Calculated properties

Task: estimate the rev-vdW-DF2 result for Al/Ni-terminated NiAl(110) with adsorbed Ni(C₂H₄)Cl.
Answer: minimum adsorbate–surface Ni–Al distance 2.41 angstrom, shortest nickel-nickel bond from adsorbate to surface 2.48 angstrom, minimum adsorbate–surface Cl–Al distance 2.30 angstrom, largest Ni-C bond length inside the adsorbate 2.06 angstrom, C–H bond length in the adsorbate 1.09 angstrom and C–C bond length in the adsorbate 1.40 angstrom